First-principles data

At the GGA-PBEsol level, orthorhombic FeSeO4 (Pmn21) (remark: not the ground state) shows a formation enthalpy of -0.73 eV per atom. At the GGA-PBEsol level, orthorhombic Sr2Pt2SbAs3 (Amm2) shows a formation enthalpy of -0.81 eV per atom. At the r²SCAN level, tetragonal Ti4RuPd (P4/mmm) shows a formation enthalpy of -0.52 eV per atom. At the HSE06 level, monoclinic NbW3Mo6 (P21/m) (remark: doubtful: it includes the strain energy of another functional's geometry) shows a formation enthalpy of -0.05 eV per atom. At the LDA level, ZnHg2Se3 (P1) (remark: doubtful: it includes the strain energy of another functional's geometry) shows a formation enthalpy of -0.29 eV per atom. According to PET-OMat-S (machine-learned potential), trigonal CoPt2Ni3 (P3m1) has a formation enthalpy of 0.01 eV per atom. At the LDA level, tetragonal RuRh2Pt (I4/mmm) (remark: doubtful: it includes the strain energy of another functional's geometry) shows a formation enthalpy of 0.01 eV per atom. According to r²SCAN, baryte (BaSO4) has a formation enthalpy of -2.46 eV per atom. Experimentally, it has a formation enthalpy of -1473.2 kJ/mol (298 K). According to r2SCAN+SOC, monoclinic Sr2Pt2Al3 (C2/m) has a formation enthalpy of -0.89 eV per atom. According to BEEF-vdW, tetragonal RuRhCo (I4mm) (remark: doubtful: it includes the strain energy of another functional's geometry) has a formation enthalpy of 0.14 eV per atom. At the HSE06 level, tetragonal Ga2SiSe (I-42d) shows a formation enthalpy of -0.31 eV per atom. At the MACE-MPA-0 (machine-learned potential) level, monoclinic La3YSn4 (Cm) shows a formation enthalpy of -0.79 eV per atom. According to HSE06, monoclinic Fe2Pd4SeS3 (Cm) (remark: doubtful: it includes the strain energy of another functional's geometry) has a formation enthalpy of -0.10 eV per atom. According to HSE06, orthorhombic ordered SrSe0.25Te0.75 (Cmmm) has a formation enthalpy of -2.01 eV per atom. At the r²SCAN level, BaMo2F8 (Immm) (remark: not the ground state) shows a formation enthalpy of -3.00 eV per atom. At the LDA level, cubic ordered Ta0.375Nb0.625 (Im-3m) (remark: doubtful: it includes the strain energy of another functional's geometry) shows a formation enthalpy of 0.03 eV per atom. According to GGA-PBEsol, LiNbO2 (R3m) has a formation enthalpy of -2.47 eV per atom. According to HSE06, tetragonal Co2PtNi2 (I4/mmm) (remark: doubtful: it includes the strain energy of another functional's geometry) has a formation enthalpy of -0.06 eV per atom. At the LDA level, cubic RhPdCuIn (F-43m) shows a formation enthalpy of -0.31 eV per atom. According to PET-OMAD-S (machine-learned potential), orthorhombic Y2PtSi (Amm2) has a formation enthalpy of -1.07 eV per atom. According to r²SCAN, HfNb2Sn (P21/m) has a formation enthalpy of -0.21 eV per atom. At the GGA-PBEsol level, Hf3Ti3Si4 (Amm2) shows a formation enthalpy of -0.82 eV per atom. At the GGA-PBEsol level, hexagonal Y2Zn6Ge3 (P-62m) shows a formation enthalpy of -0.42 eV per atom. At the HSE06 level, trigonal MgCuAs (P3m1) (remark: doubtful: it includes the strain energy of another functional's geometry) shows a formation enthalpy of -0.42 eV per atom. According to GGA-PBEsol, monoclinic Sn4Hg2Se2STe3 (Pm) has a formation enthalpy of -0.27 eV per atom. At the GGA-PBEsol level, monoclinic Ti4N4SO (Cm) shows a formation enthalpy of -1.57 eV per atom. According to LDA, L12 TaRh3 (remark: doubtful: it includes the strain energy of another functional's geometry) has a formation enthalpy of -0.62 eV per atom. According to PET-OMAD-S (machine-learned potential), tetragonal V5B2C (I4/mcm) has a formation enthalpy of -0.61 eV per atom. According to PET-OMAD-S (machine-learned potential), cubic CsRbNb2N4 (F-43m) has a formation enthalpy of -0.87 eV per atom. At the r2SCAN+SOC level, monoclinic CaPtGe (P21/c) (remark: doubtful: it includes the strain energy of another functional's geometry) shows a formation enthalpy of -0.95 eV per atom. According to vdW-DF3-opt1, tetragonal Ti3Cu2Ga (P4/mmm) (remark: doubtful: it includes the strain energy of another functional's geometry) has a formation enthalpy of -0.23 eV per atom. According to r²SCAN, tetragonal MgSc2Fe (P4/mmm) has a formation enthalpy of -0.04 eV per atom.